{"compound": "ScKSe₂ (112̄0) surface", "space_group": "R3̄m", "system": "9.9-Å-thick slab", "method": "LDA", "conduction band minimum below the vacuum level [eV]": 3.34}
{"compound": "In₅Cu₂Sr", "space_group": "C2/m", "method": "LDA", "mean atomic volume [Å³/atom]": 21.7}
{"compound": "ZnBeTe₂", "space_group": "P3m1", "method": "r²SCAN+rVV10", "conduction-band effective mass [m0]": 0.35}
{"compound": "alamosite (PbSiO₃)", "system": "neutral lead-site vacancy (site 1 of 3), supercell size: 60 atoms", "method": "HSE", "calculated widest band gap in the vicinity of the Fermi level [eV]": 2.990, "calculated gap between the highest occupied and lowest unoccupied levels [eV]": 1.118}
{"compound": "Co3Ga2Al2", "space_group": "R-3m", "system": "(0001) surface, 12.8 Å film", "method": "r²SCAN", "work function φ [eV]": 4.91}
{"compound": "Cr₃Mo₄", "space_group": "I4/mmm", "method": "HSE", "calculated band-gap energy [eV]": 0.00}
{"compound": "K2CdGeSe2S2", "space_group": "C2", "method": "LDA", "remark": "doubtful", "hole effective mass (harmonic mean over directions) [m0]": 0.756}
{"compound": "Ru₂Ca₂O₇", "space_group": "I4₁/amd", "system": "palladium-on-ruthenium substitution, substituted fraction x = 1/8", "method": "r²SCAN", "near-Fermi-level density of states (DOS, window half-width ≈ 0.4 eV) [states/eV per atom]": 0.628}
{"compound": "Ni₆PtCoMn", "space_group": "Cm", "method": "GGA-PBEsol", "mean atomic volume [Å³/atom]": 11.2}
{"compound": "PdKRb₂F₆", "space_group": "I4/m", "system": "neutral antisite potassium on the rubidium sublattice, supercell size: 30 atoms", "method": "r²SCAN", "near-Fermi-level density of states (DOS, window half-width ≈ 0.4 eV) [states/eV per atom]": 0.286}
{"compound": "BiRhSe (001) surface", "space_group": "P2₁3", "system": "6.3-Å-thick slab", "method": "vdW-DF-cx", "remark": "doubtful: it includes the strain energy of another functional's geometry", "E_surf [J/m^2]": 0.92}
{"compound": "ScNbRuRh", "space_group": "F-43m", "system": "neutral Ru vacancy, 32-atom cell, from the pure elements", "method": "r²SCAN", "defect formation energy [eV]": 1.62}
{"compound": "Ca2Pd6Sb3", "space_group": "P-62m", "method": "GGA-PBEsol", "mean atomic volume [Å³/atom]": 20.3}
{"compound": "TeSe2O6", "space_group": "P21/c", "method": "PBE0-1/3", "strong-absorption onset (α = 10 μm⁻¹) [eV]": 4.513, "reflectance R at λ = 589 nm [%]": 12.06, "optical constant n at 589 nm": 2.064, "Im(ñ) at 589 nm": 0.000, "optical constant n at 193 nm": 1.851, "Im(ñ) at 193 nm": 0.609}
{"compound": "AlTi₃Ag₃Co", "space_group": "C222", "method": "GGA-PBEsol", "ρ_calc [g cm⁻³]": 7.467, "average nearest-neighbor distance ⟨d_NN⟩ [Å]": 2.697, "unit-cell edge length a [Å]": 5.594, "lattice parameter b [Å]": 7.727, "lattice constant c [Å]": 5.691, "Al–neighbour distance averaged over the 12 closest atoms [Å]": 2.812}
{"compound": "Al₄CuPdCa₂ (010) surface", "space_group": "Amm2", "system": "6.2-Å-thick slab", "method": "r²SCAN+SOC", "near-Fermi-level density of states (DOS, window half-width ≈ 0.2 eV) [states/eV per atom]": 0.696}
{"compound": "ScSb₃Se₆", "space_group": "P1", "system": "neutral antisite scandium on the antimony sublattice (site 3 of 3), supercell size: 30 atoms", "method": "HSE06+D3(BJ)", "calculated widest band gap in the vicinity of the Fermi level [eV]": 0.928, "calculated gap between the highest occupied and lowest unoccupied levels [eV]": 0.928}
{"compound": "Bi₂CaO₄ (010) surface", "space_group": "Fdd2", "system": "8.9-Å-thick slab", "method": "HISS+SOC", "conduction band minimum below the vacuum level [eV]": 2.55}
{"compound": "akimotoite (MgSiO3)", "space_group": "R-3", "system": "Br substituting for O, 16.7% Br", "method": "GGA-PBEsol", "total spin moment m_s of the cell [μB]": 1, "maximum site-projected spin moment [μB]": 0.122}
{"compound": "FeHfGe (001) surface", "space_group": "I4/mmm", "system": "13.1-Å-thick slab", "method": "r²SCAN", "near-Fermi-level density of states (DOS, window half-width ≈ 0.2 eV) [states/eV per atom]": 0.622, "spin polarization near the Fermi level [%]": -23.93, "maximum site-projected spin moment [μB]": 2.656}
{"compound": "Hf4Zr8Nb4CN15", "space_group": "Cm", "method": "HSE", "near-Fermi-level density of states (DOS, window half-width ≈ 0.4 eV) [states/eV per atom]": 0.308}
{"compound": "Al₉Cu₂Ir", "space_group": "P4/mmm", "system": "neutral iridium-site vacancy, supercell size: 48 atoms, reference: pure elements", "method": "GGA-PBEsol", "defect formation energy [eV]": 2.43}
{"compound": "Al₄HfSc", "space_group": "F4̄3m", "system": "neutral hafnium-site vacancy, supercell size: 48 atoms", "method": "BEEF-vdW", "near-Fermi-level density of states (DOS, window half-width ≈ 0.4 eV) [states/eV per atom]": 0.450}
{"compound": "MoWLa₂C₃ (010) surface", "space_group": "Cm", "system": "5.1-Å-thick slab", "method": "HSE", "remark": "doubtful: it includes the strain energy of another functional's geometry", "E_surf [J/m^2]": 1.61}
{"compound": "RhCaN", "space_group": "P4/mmm", "method": "r²SCAN", "formation enthalpy [eV per atom]": -0.72}
{"compound": "Al₂GaAs₃ (100) surface", "space_group": "Pmn2₁", "system": "4.0-Å-thick slab", "method": "r²SCAN+SOC", "conduction band minimum below the vacuum level [eV]": 3.62}
{"compound": "SnPb₃Se₂Te₂", "space_group": "Cm", "method": "HSE", "calculated band-gap energy [eV]": 0.80}
{"compound": "Al₅Co₄V (101) surface", "space_group": "P4/mmm", "system": "8.3-Å-thick slab", "method": "r²SCAN", "remark": "doubtful", "work function φ [eV]": 4.16}
{"compound": "FeCa₂O₃Br", "space_group": "P4/nmm", "system": "two-dimensional structure, number of layers: 1", "method": "r²SCAN+D3(BJ)", "remark": "not the ground state", "work function φ [eV]": 4.84}
{"compound": "PtCo₄Fe", "system": "(101̄0) surface slab, ca. 10 Å thick, outermost cobalt exchanged for palladium", "method": "HSE", "near-Fermi-level density of states (DOS, window half-width ≈ 0.2 eV) [states/eV per atom]": 0.230, "spin polarization near the Fermi level [%]": -18.49, "maximum site-projected spin moment [μB]": 3.523}
{"compound": "NaPbIrH6", "space_group": "F-43m", "system": "Sb substituting for Pb, 1 in 4", "method": "LDA", "calculated widest band gap in the vicinity of the Fermi level [eV]": 1.105, "calculated gap between the highest occupied and lowest unoccupied levels [eV]": 0.000}
{"compound": "Cs2RbMnO4", "space_group": "Imm2", "system": "(100) surface, 15.7 Å film", "method": "GGA-PBEsol", "ionization potential [eV]": 2.66}